First-principles data

SevenNet-l3i5 (machine-learned potential) run on potassium tellurate (No. 139) finished: elastic constant C44 = 18.10 GPa, Poisson's ratio (Hill average) = 0.224, longitudinal speed of sound in a polycrystal = 5.054 km/s, transverse speed of sound in a polycrystal = 3.013 km/s, elastic Debye temperature = 395.6 K
DFT-PBEsol run on BaMgPd2 (No. 166) finished: lowest optical phonon at the zone centre (negative if imaginary) = 59.99 cm⁻¹
DFT-PBEsol run on NiAu2Zn (P4mm) finished: elastic constant C13 = 166.5 GPa, elastic constant C33 = 166.4 GPa, elastic constant C44 = 63.77 GPa, Drude plasma energy (mean over directions) = 6.411 eV, Drude plasma energy (in the basal plane) = 6.135 eV, Drude plasma energy (along c) = 6.931 eV
DFT (r2SCAN) run on SrPdGa3 (I4mm), on the lattice of SrPdAl3 finished: resistivity times mean free path, ρλ (along c) = 16.24 10⁻¹⁶ Ω m²
DFT (r2SCAN) run on RaAlInTe4 (No. 23), +1.2% uniaxial deformation along [100] finished: lowest optical phonon at the zone centre (negative if imaginary) = 25.52 cm⁻¹
DFT (r2SCAN) run on In2P2S2Te5Se (No. 1) finished: mean distance from Te to its nearest neighbour = 2.479 Å
r2SCAN+D3(BJ) run on AlGaTe3 (Cmc21) finished: hole mass (harmonic mean over directions) = 0.546 m_e
optB88-vdW run on Zr6NiGa2 (No. 189), at 2 gigapascals finished: volume = 19.5 Å³/atom
DFT (r2SCAN) run on Ta3GaB3 (No. 44) finished: volume = 12.2 Å³/atom
r2SCAN+SOC run on Ca2Zn2In (No. 71) finished: formation energy = -0.40 eV/atom
MACE-MPA-0+D3(BJ) (machine-learned potential) run on Sc2InGaO6 (P-3m1), at 3 GPa finished: volume = 12.1 Å³/atom
AM05 run on Li3H3I2ClBr3 (Cm), +1% biaxial strain in the (001) plane, other dimensions held finished: calculated smallest direct gap = 4.145 eV
DFT (r2SCAN) run on Ti4TaV3Mn2 (No. 38) (remark: doubtful: the cell and its end members may not have kept one structure) finished: energy of mixing from Ti2V2Mn and Ti2Ta2Mn in the I4/mmm structure = 32.18 meV/atom
DFT-PBEsol run on lithium hydrogen selenide (No. 9), under uniaxial strain of +1.6% in the [001] direction, other dimensions fixed finished: energy relative to the unstrained cell = 0.453 meV/atom, uniaxial stress, positive in tension = 0.514 GPa
DFT (r2SCAN) run on Pb3BeN2O (P4/mmm) finished: density of states within about 0.2 eV of the Fermi level = 0.220 states/eV per atom
DFT (r2SCAN) run on HfMoNiSi2 (No. 119), in the unit cell of HfCoNiSi2 finished: lowest optical phonon at the zone centre (negative if imaginary) = 130.9 cm⁻¹
DFT (r2SCAN) run on SrCo2Ga2 (No. 139) finished: lowest optical phonon at the zone centre (negative if imaginary) = 105.2 cm⁻¹
hybrid DFT (HSE06) run on Ba2HfMnO6 (No. 225) (remark: not the ground state; doubtful) finished: mean electron effective mass = 0.52 m_e
DFT (r2SCAN) run on HfNbV4 (No. 216) finished: volume = 15.6 Å³/atom
hybrid DFT (HSE06) run on Tl2HSeBr (No. 11), +2.4% (001) biaxial strain finished: calculated band gap = 2.20 eV
DFT (r2SCAN) run on Cu2ZnSnS4 (P-42m), -3.6% biaxial strain in the (001) plane finished: lowest optical phonon at the zone centre (negative if imaginary) = 67.00 cm⁻¹
hybrid DFT (HSE06) run on V3Ag2 (No. 139) (remark: without LO-TO splitting) finished: highest zone-center phonon frequency = 303 cm-1
r2SCAN+D3(BJ) run on Sb4S5 (No. 4) finished: shortest distance from Sb to its first shell of neighbours = 2.434 Å, longest distance from Sb to its first shell of neighbours = 2.511 Å
DFT (r2SCAN) run on Co2NbSi3 (No. 115) finished: volume = 13.9 Å³/atom